Simulation summary

At the r2SCAN level, Cs2TaF7 [C2/c, monoclinic] shows a DOS effective mass m_d* of the conduction band of 19 m₀, a 300 K effective density of conduction-band states N_C of 2e+21 per cm³, an energy distance from the lowest conduction band to the next of 0.00 eV, a m_h of 30 m₀, a hole density-of-states effective mass of 19 m₀ and an effective density of states in the valence band at 300 K of 2e+21 per cm³.

According to r2SCAN, Na2Rh2TiO6 [C2/m, monoclinic] has a hole mass along the b-axis of 3.2 m₀, a hole effective mass at 8 degrees from the crystallographic a direction of 3.4 m₀ and a hole effective mass at 8 degrees from the direction perpendicular to the ab plane of 15 m₀.

At the r2SCAN shifted to the HSE06 gap level, K4PbU3O12 [Im-3m, cubic] shows a long-wavelength refractive index of 2.04, a high-frequency dielectric constant of 4.16, a real part of the complex refractive index at 589 nm of 2.11, an Abbe's number of 21, a direct absorption edge (α = 1 μm⁻¹) of 4.15 eV and a calculated energy difference ΔE (absorption onset minus band gap) of 0.82 eV.

At the r2SCAN level, Hf3MoB4 [Pm, monoclinic] shows a mean Bader effective charge Q_B of Hf of 1.46 e, a mean Bader effective charge Q_B of Mo of 0.35 e and a mean Bader effective charge Q_B of B of -1.18 e.

At the r2SCAN level, Ca2Au4ZnSn3 [P-4m2, tetragonal] shows a Sn 5p PDOS per atom integrated over occupied states of 3.4 and a Sn 5p-band center vs. E_F (occupied states) of -3.11 eV.

At the r2SCAN level, YSc3S6 [P21/m, monoclinic] shows a mean Bader effective charge Q_B of Y of 2.03 e, a mean Bader effective charge Q_B of Sc of 1.88 e and a mean Bader effective charge Q_B of S of -1.28 e.

According to r2SCAN, NiAs-type NiPo has a 11 component of the elastic stiffness tensor in Voigt notation of 144 GPa, a 12 component of the elastic stiffness tensor in Voigt notation of 81.7 GPa, a 13 component of the elastic stiffness tensor in Voigt notation of 69.8 GPa, a 33 component of the elastic stiffness tensor in Voigt notation of 133 GPa and a 44 component of the elastic stiffness tensor in Voigt notation of 34.0 GPa.

According to r2SCAN+rVV10 shifted to the HSE06 gap, BaMnSiSe4 [P21/m] has an index of refraction at 49° to the a-axis for a wavelength of 589 nm of 2.60, a refractive index at 589 nm in a direction 33° from the b axis of 2.62 and an index of refraction at 589 nm for light polarized 23° from the c-axis of 2.66.